First-principles data

* K6Pb2O5 (P-1, #2): r2SCAN rms displacement at 298 K (K, a) 0.149 Å, rms displacement at 298 K (K, b) 0.139 Å, rms displacement at 298 K (K, c) 0.141 Å, rms displacement at 298 K (Pb, a) 0.115 Å, rms displacement at 298 K (Pb, b) 0.117 Å, rms displacement at 298 K (Pb, c) 0.115 Å
* NiPSe3 (C2/m, #12): r2SCAN+rVV10 rms displacement at 298 K (Se, a) 0.091 Å, rms displacement at 298 K (Se, b) 0.091 Å, rms displacement at 298 K (Se, c) 0.109 Å
* Sn2WO5 (P21/c, #14): r2SCAN+rVV10 rms displacement at 298 K (O, a) 0.117 Å, rms displacement at 298 K (O, b) 0.120 Å, rms displacement at 298 K (O, c) 0.107 Å
* BaSb2F12 (P-1): r2SCAN+rVV10 rms displacement at 298 K (Ba, a) 0.108 Å, rms displacement at 298 K (Ba, b) 0.105 Å, rms displacement at 298 K (Ba, c) 0.119 Å, rms displacement at 298 K (Sb, a) 0.103 Å, rms displacement at 298 K (Sb, b) 0.100 Å, rms displacement at 298 K (Sb, c) 0.100 Å
* MgBe2S3 (Cc, #9): r2SCAN rms displacement at 298 K (S, a) 0.083 Å, rms displacement at 298 K (S, b) 0.081 Å, rms displacement at 298 K (S, c) 0.085 Å
* 6H-perovskite Ba3CoSb2O9: r2SCAN+U rms displacement at 298 K (O, c) 0.100 Å, rms displacement at 298 K (O, perpendicular to c) 0.102 Å
* Ca2CuO2Br2 (I4/mmm, #139): r2SCAN+rVV10 rms displacement at 298 K (Br, c) 0.108 Å, rms displacement at 298 K (Br, perpendicular to c) 0.109 Å
* Mg14ZnFeO16 (P4/mmm, #123): r2SCAN+U rms displacement at 298 K (O, c) 0.064 Å, rms displacement at 298 K (O, perpendicular to c) 0.064 Å
* NaNbS2 (P63/mmc, #194): r2SCAN rms displacement at 298 K (Na, c) 0.096 Å, rms displacement at 298 K (Na, perpendicular to c) 0.112 Å, rms displacement at 298 K (Nb, c) 0.063 Å, rms displacement at 298 K (Nb, perpendicular to c) 0.061 Å, rms displacement at 298 K (S, c) 0.071 Å, rms displacement at 298 K (S, perpendicular to c) 0.073 Å
* In2AlP3 (I-4m2, #119): r2SCAN rms displacement at 298 K (In, c) 0.095 Å, rms displacement at 298 K (In, perpendicular to c) 0.096 Å, rms displacement at 298 K (Al, c) 0.090 Å, rms displacement at 298 K (Al, perpendicular to c) 0.089 Å, rms displacement at 298 K (P, c) 0.088 Å, rms displacement at 298 K (P, perpendicular to c) 0.088 Å
* BiZnInS4 (Imma, #74): r2SCAN rms displacement at 298 K (Bi, a) 0.102 Å, rms displacement at 298 K (Bi, b) 0.124 Å, rms displacement at 298 K (Bi, c) 0.112 Å, rms displacement at 298 K (Zn, a) 0.122 Å, rms displacement at 298 K (Zn, b) 0.107 Å, rms displacement at 298 K (Zn, c) 0.112 Å
* wurtzite InN (P63mc): r2SCAN rms displacement at 298 K (In, c) 0.071 Å, rms displacement at 298 K (In, perpendicular to c) 0.071 Å, rms displacement at 298 K (N, c) 0.075 Å, rms displacement at 298 K (N, perpendicular to c) 0.076 Å
* Li4Sr3Si2N6 (C2/m, #12): r2SCAN rms displacement at 298 K (Si, a) 0.062 Å, rms displacement at 298 K (Si, b) 0.060 Å, rms displacement at 298 K (Si, c) 0.063 Å, rms displacement at 298 K (N, a) 0.077 Å, rms displacement at 298 K (N, b) 0.082 Å, rms displacement at 298 K (N, c) 0.075 Å
* SrPd3O6 (Cmmm, #65): r2SCAN rms displacement at 298 K (Sr, a) 0.089 Å, rms displacement at 298 K (Sr, b) 0.072 Å, rms displacement at 298 K (Sr, c) 0.072 Å, rms displacement at 298 K (Pd, a) 0.053 Å, rms displacement at 298 K (Pd, b) 0.055 Å, rms displacement at 298 K (Pd, c) 0.062 Å
* otavite (CdCO3) (R-3c): r2SCAN rms displacement at 298 K (Cd, c) 0.091 Å, rms displacement at 298 K (Cd, perpendicular to c) 0.087 Å, rms displacement at 298 K (C, c) 0.094 Å, rms displacement at 298 K (C, perpendicular to c) 0.083 Å, rms displacement at 298 K (O, c) 0.124 Å, rms displacement at 298 K (O, perpendicular to c) 0.098 Å
* alpha-P3N5 (C2/c): r2SCAN rms displacement at 298 K (P, a) 0.054 Å, rms displacement at 298 K (P, b) 0.061 Å, rms displacement at 298 K (P, c) 0.054 Å, rms displacement at 298 K (N, a) 0.083 Å, rms displacement at 298 K (N, b) 0.095 Å, rms displacement at 298 K (N, c) 0.088 Å